Q: What does r2SCAN+rVV10 give for UTeI (Pmmn)?
A: The formation enthalpy is -1.09 eV per atom.

Task: estimate the r2SCAN+rVV10 result for LiTlZrSe3 (P21/m).
Answer: zirconium electric field gradient (V$_{zz}$) -2.98 ×10²¹ V/m², zirconium electric field gradient (EFG) asymmetry parameter 0.19, magnitude of the Zr quadrupole coupling constant 12.7 MHz and highest Zr NQR frequency 3.78 MHz

Task: estimate the r2SCAN+rVV10 result for potassium terbium sulfide (KTbS$_{2}$) (R-3m).
Answer: potassium electric field gradient (V$_{zz}$) -1.79 ×10²¹ V/m², potassium electric field gradient (EFG) asymmetry parameter 0.00, magnitude of the K quadrupole coupling constant 2.62 MHz, highest K NQR frequency 1.31 MHz, sulfur electric field gradient (V$_{zz}$) -0.023 ×10²¹ V/m² and sulfur electric field gradient (EFG) asymmetry parameter 0.00

Task: estimate the DFT-r2SCAN result for molybdenum nitride (Mo$_{3}$N$_{2}$) (R-3m).
Answer: wavelength of the dip in R(λ) 470 nm and R$_{min}$ at the reflectivity dip 46 %

Q: What does r2SCAN+rVV10 shifted to the HSE06 gap give for bismuth chromium selenide (BiCrSe$_{3}$) (P2$_{1}$/m)?
A: The calculated blueshift of the absorption onset from the bandgap is 0.09 eV, the threshold energy for direct absorption of 10 per micrometer is 1.52 eV, the direct optical absorption coefficient α at λ = 589 nm is 17 per μm and the photovoltaic efficiency limit of a 0.5 μm film from direct optical transitions is 19.9 %.

Q: What does DFT-r2SCAN give for intermetallic Mn$_{3}$Pd$_{5}$ (P4/mmm)?
A: The volume per atom is 14.8 Å³ per atom.

Q: What does DFT-r2SCAN give for intermetallic BaPd$_{4}$Pt (Cmmm)?
A: The K$_{0}$ is 121 GPa.

Q: What does r2SCAN+rVV10 give for rubidium uranium neptunium sulfide (Rb$_{2}$U$_{2}$NpS$_{6}$) (C2/m)?
A: The density of electronic states at ε$_{F}$ is 0.14 per eV per atom.